ωB97X-D3(BJ) predicts that gaseous As(NCO)3 (name: tris(isocyanato)arsine) has a central atom–ligand distance d(As–N) of 1.839 angstrom, a minimum bond angle θ(N–As–N) of 94 ° and a widest angle at arsenic between two As–N bonds of 97 °.